the reaction CH2C(O)CHC(O)O* + O* → CHC(O)CHC(O)O* + OH* on Rh(100) by harmonic transition-state theory on r²SCAN+rVV10//rev-vdW-DF2 (remark: the same calculation in rev-vdW-DF2 missed its lab check on barriers) => log10 of the forward rate constant in s⁻¹ (200 °C, per site at unit coverages) -1.6, log10 of the forward rate constant in s⁻¹ (300 °C, per site at unit coverages) 0.9, log10 of the forward rate constant in s⁻¹ (400 °C, per site at unit coverages) 2.6, log10 of the backward rate constant in s⁻¹ (300 °C, per site at unit coverages) 3.4